First-principles data

Task: estimate the r²SCAN result for Sn7Cl2F12 (P-6).
Answer: mean Bader basin volume (Sn) 20.3 Å³, mean Bader basin volume (Cl) 28.7 Å³ and mean Bader basin volume (F) 14.0 Å³

Q: What does r²SCAN give for Sr2ZrGeO6 (Fm-3m)?
A: The mean Bader basin volume (Sr) is 15.9 Å³, the mean Bader basin volume (Zr) is 9.6 Å³, the mean Bader basin volume (Ge) is 5.9 Å³ and the mean Bader basin volume (O) is 12.9 Å³.

Q: What does r²SCAN give for Ca2GdTaO6 (Pc)?
A: The mean Bader basin volume (Ca) is 11.6 Å³, the mean Bader basin volume (Gd) is 14.7 Å³, the mean Bader basin volume (Ta) is 8.9 Å³ and the mean Bader basin volume (O) is 14.1 Å³.

Q: What does r2SCAN+rVV10 give for In2As (P-3m1)?
A: The mean Bader basin volume (In) is 23.8 Å³ and the mean Bader basin volume (As) is 27.1 Å³.